First-principles data

compound & system & functional & remark & result \\
\hline
amorphous SiO2 with 4.1×10¹⁴ OH/cm² & reaction [C2H3O2]* + Hf(NEtMe)4 → NEtMe* + [C2H3O2]Hf(NEtMe)3 (Hf(NEtMe)4 = tetrakis(ethylmethylamido)hafnium) at a full inhibitor layer of acetic acid (bound by AcOH + OH* → C2H3O2* + H2O; 3.4 per nm²), less one molecule per cell,, 1.45 nm² periodic slab, gas held at 10 Pa & transition-state theory on rev-vdW-DF2//r2SCAN+rVV10 & not checked against measurements; from a constrained structure, not a true saddle; one patch of a glass that a learned potential made; the slab has a lower form; with estimated vibrations & log10 of the site-normalised net rate (s⁻¹) at 150 °C, parallel reactions not considered -7.9; log10 of the site-normalised net rate (s⁻¹) at 250 °C, parallel reactions not considered -7.9; log10 of the site-normalised net rate (s⁻¹) at 350 °C, parallel reactions not considered -7.9 \\
gas-phase dissociation GaMe2(CH2tBu) → GaMe(CH2tBu) + CH3 & - & ωB97M-V//ωB97X-D3(BJ) & not checked against measurements & bond dissociation energy (BDE) at 0 K 3.22 eV \\
underdense amorphous InGaZnO4 of density 4.75 g/cm³ & O vacancy (charge +1; the missing O was bonded to 1 In, 1 Ga and 2 Zn; nearest metals Zn at 2.1 Å, Ga at 2.2 Å, In at 2.4 Å, Zn at 2.9 Å and Zn at 2.9 Å) & LAK on r2SCAN geometries & not checked against measurements; a learned potential made the glass; this form is never the stable one in HSE06 & rms EPR linewidth ΔB_rms (whole pattern, In, Ga and H hyperfine structure) 700.3 mT; standard deviation of the complete electron paramagnetic resonance line shape from hyperfine coupling to all indium, gallium and hydrogen nuclei but the single largest contributor 6.5 mT; participation ratio P of the spin distribution (~170-atom cell, whole cell = 1) 0.025 \\
vacuum-separated HfO2 (001) slab containing 4 cation planes and constructed from the non-centrosymmetric orthorhombic structure (space group Pca2_1) & polar direction [001], 1×2 periodicity, 1 O²⁻ relocated per 52 Å² cell (negative face → positive face, by as-cleaved polarity) & r2SCAN+rVV10 & not checked against measurements; the film left that phase as it relaxed, and what it became depends on the search; rough, as the bare film leaves this phase & energy change relative to the bare film per pair of surface charges added (negative = favorable) 0.429 eV \\
ZrCp(NMe2)3 adsorbed on Ge(100)-(2×1), with one Cl on each dimer atom & coverage 0.78 per nm², reacted: split into ZrC9H17N2Cl (with Cl from the surface, unbound) and C2H6N (on Ge), 1 Zr-N bond opened & RPBE-D3//r2SCAN+rVV10 & not checked against measurements; other products may be lower & adsorption energy of the reacted state relative to the gas-phase molecule (negative if exothermic) -1.25 eV \\
the Σ5 (001) twist grain boundary in C11b MoSi2 & - & r²SCAN & not checked against measurements & W_sep 2.57 J/m^2 \\
clean Mo(110) & bis(acetylacetonato)dioxomolybdenum adsorbed on a full inhibitor layer of acetic acid (bound by AcOH → C2H3O* + O* + ½ H2; 3.9 per nm²), less one molecule per cell,, 1.54 nm² periodic slab, gas held at 10 Pa & transition-state theory on r2SCAN+rVV10 & not checked against measurements; with estimated vibrations & log10 of the equilibrium fractional coverage of the molecular (non-dissociated) precursor state at 250 °C, ignoring its reactions 0.0 \\
zinc-blende Si0.5Ge0.5 & H_i-V_Si complex, an ordered alloy, charge 0, spin 1/2, about Cs symmetry, nucleus: Si with 4 Ge at 2.39 to 2.42 Å, 5.96 Å from the atom with the most spin, mean of 2 alike & HSE06 & the isotropic part lacks core polarization & A_iso(²⁹Si) -16.7 MHz; axial component b of the ²⁹Si hyperfine tensor (A∥ = a + 2b) -3.67 MHz \\
sinoite (disilicon dinitride oxide) & B_Si defect, charge-state-specific ground-state geometry & HSE06 & the supercell may bias an open shell's anisotropy; not checked against measurements & P_min (q = 0), lowest principal value of the elastic dipole tensor Pij (P > 0 for expansion) -10.1 eV; intermediate eigenvalue of the elastic dipole tensor in charge state 0 (positive for lattice expansion) -7.6 eV; highest principal component of the elastic dipole tensor, P_max (charge state 0, positive for expansion of the host) -7.2 eV \\
unimolecular decomposition of NCl3(g) to NCl2(g) and Cl(g) & - & CCSD(T)//ωB97X-D3(BJ) & not checked against measurements & bond dissociation energy (BDE) at 0 K 1.45 eV \\
amorphous WO3 with 4.1 OH per nm² (a model of tungsten's native oxide), carrying the product of Mo(CO)6 → Mo(CO)5* + CO & reaction Mo(CO)5* + H2 → Mo(CO)5(H2) (which leaves the surface), 1.46 nm² cell & optB88-vdW//r2SCAN+rVV10 & not checked against measurements; one patch of a glass that a learned potential made; the precursor's own reaction is doubtful & activation barrier from the adsorbed state 0.60 eV; ΔE‡ relative to the separated reactants 0.45 eV; ΔE_rxn (separated reactants → adsorbed products) 0.04 eV; reaction energy from the separated reactants to the separated products 0.72 eV; E_des of the gaseous product 0.68 eV \\
clean Co(0001) & reaction [C2H5O]* + HfCl4 → Cl* + [C2H5O]HfCl3 at a full inhibitor layer of ethanol (bound by EtOH → C2H5O* + ½ H2; 5.4 per nm²), 1.47 nm² periodic slab, gas held at 10 Pa & transition-state theory on optB88-vdW//r2SCAN+rVV10 & not checked against measurements; with estimated vibrations & lg(k_des/s⁻¹) for gaseous product desorption, T = 250 °C 12.1 \\
otherwise H-passivated Ge(001)-2×1 surface & reaction H* + Cl* → HCl(g) (recombinative desorption) at the two atoms of one dimer (Ge-H and Sn-Cl), surface cell area 2.56 nm² & HSE06-D3(BJ)//r2SCAN+rVV10 & r2SCAN+rVV10 missed its lab check on barriers & activation energy barrier (Ea) 1.71 eV; barrier for the back reaction of the adsorbed products 0.08 eV; overall kinetic barrier for reaction and desorption (largest cumulative climb between any state and a later one) 1.91 eV \\
aqueous Ti(OH)2F-OTi(OH)3 + HF2⁻ reaction (Ti–O cleavage, TiO2 cluster model) & 3 additional explicit water molecules, 1 M etchant, pathway in which the metal first binds the incoming group & B3LYP-D4/C-PCM & this method missed its lab check; the metal has fewer neighbors than in many solids, so may react far more easily than its film; the metal may hold too few waters; ωB97M-V's barriers on metals are below measured ones; forms with a further bridge, which can be much lower, were left out & Gibbs free energy increase at 25 °C between the two points that define the ωB97M-V barrier 55.0 kJ mol⁻¹ \\
Si on Ga's site with added H near the interface of amorphous HfO2 on amorphous InGaZnO4 & 2.8 Å into the amorphous InGaZnO4 from interface 1 & HSE06 & one site in one model & net magnetic moment (spin only) in charge state +2 0.00 Bohr magnetons \\
a-InGaZnO (In:Ga:Zn = 4:1:1) & In atom (bonded to 5 O at 2.03 to 2.22 Å), sample 3, generated by quenching, no defect introduced & HSE06 on r2SCAN geometries & such values missed their lab check, which had only other elements; a learned potential made the glass & ¹¹⁵In NMR quadrupolar coupling parameter C_Q 151 MHz \\